- GdNpO$_{4}$ in #123: DFT (r2SCAN) volume 12.8 Å³/atom